[r2SCAN+SOC] AuBaGe (space group P-6m2): density of states within about 0.2 eV of the Fermi energy = 0.794 states/eV per atom, average electron speed at the Fermi level = 3.694 10⁵ m/s
[HSE12s+SOC] Ga6YCa2, film, in (10-10) orientation,, t_film ≈ 13 Å, surface ∥ parent {11-20}_hex, Sc replacing the outermost Ca: density of states within about 0.2 eV of the Fermi energy = 0.429 states/eV per atom
[GGA-PBEsol] AuPdLaGe2 (space group P4/nmm), (100)-oriented surface, 6.6 Å thick: density of states within about 0.2 eV of the Fermi energy = 0.734 states/eV per atom
[GGA-PBEsol] Cu2AsSe2S (space group Cmc2_1), (010)-oriented surface, 7.3 Å thick: density of states within about 0.2 eV of the Fermi energy = 0.567 states/eV per atom
[GGA-PBEsol] TiTaSi2, film, in (11-20) orientation,, approximately 7 Å thick, {110} in cubic notation: density of states within about 0.2 eV of the Fermi energy = 0.769 states/eV per atom
[GGA-PBEsol] CuNi3Co3 (space group P6_3/m), (0001)-oriented surface, 10.0 Å thick: density of states within about 0.2 eV of the Fermi energy = 1.224 states/eV per atom, spin polarization near the Fermi level = -74.50 %, largest on-site spin moment = 1.774 μ_B
[rVV10] Sn2TaS4Se2 (space group C2/m), atomically thin sheet, 2-layer stack (remark: doubtful: the cells may differ in a second way, such as a distortion that only some of them made, so their differences needn't come from the stated change): density of states within about 0.2 eV of the Fermi energy = 0.228 states/eV per atom
[r²SCAN] ScY4As5 (space group I4/m): density of states within about 0.2 eV of the Fermi energy = 0.086 states/eV per atom
[GGA-PBEsol] Rb2PdPtO4 (space group Amm2): density of states within about 0.2 eV of the Fermi energy = 0.776 states/eV per atom, G_VRH = 12.89 GPa, Hill-averaged Young's modulus = 33.97 GPa, polycrystalline Poisson's ratio ν (Hill average) = 0.318, speed of sound (longitudinal, polycrystalline) = 3.044 km s⁻¹, transverse sound velocity v_t of the polycrystalline aggregate = 1.573 km s⁻¹
[HSE] W4C3 (space group R-3m), (11-20)-oriented surface, 4.5 Å thick: density of states within about 0.2 eV of the Fermi energy = 0.402 states/eV per atom
[SOGGA] Sn2RhLa6 (space group P-62m): density of states within about 0.2 eV of the Fermi energy = 1.397 states/eV per atom
[r²SCAN] Ni2CoV2Si4 (space group I4mm), (100)-oriented surface, 7.5 Å thick: density of states within about 0.2 eV of the Fermi energy = 0.418 states/eV per atom, spin polarization near the Fermi level = 19.92 %, largest on-site spin moment = 2.260 μ_B
[HSE12s] ZnSr2Ba2, film, in (001) orientation,, slab thickness of about 13 Å, indexed in the ordered cell, Sr atoms nearest the surface replaced with Ca: density of states within about 0.2 eV of the Fermi energy = 1.187 states/eV per atom
[HSE] La3PSe2 (space group C2/m), (010)-oriented surface, 6.4 Å thick: density of states within about 0.2 eV of the Fermi energy = 0.306 states/eV per atom
[HSE] Ca2Cu2Ga, (100) film, about 8 Å thick, with Ba for the outermost Ca: density of states within about 0.2 eV of the Fermi energy = 0.504 states/eV per atom
[HSE] V2Al3 (space group P4132), (110) surface, 9.4 Å film: density of states within about 0.2 eV of the Fermi energy = 0.387 states/eV per atom